DFT results

CaPd9As (P4mm), C_i defect | r2SCAN | C binding energy (one added atom) -0.24 eV | effective volume of one added carbon atom 8.1 Å³ | change in total cell magnetisation on addition of one carbon atom 0.00 μ_B
Ni6Sn2Si (P-62m), interstitial C | r2SCAN | C binding energy (one added atom) -2.32 eV | effective volume of one added carbon atom 7.3 Å³ | change in total cell magnetisation on addition of one carbon atom 0.00 μ_B